Within r2SCAN, TiB (titanium monoboride) (Pnma, no. 62) (uniaxially strained by +4.5% along [100], zero transverse strain) is found to have a mean NN distance of 2.097 Å, a shortest center-to-vertex distance in the B coordination polyhedron of 1.814 Å and a longest center-to-vertex distance in the B coordination polyhedron of 1.814 Å.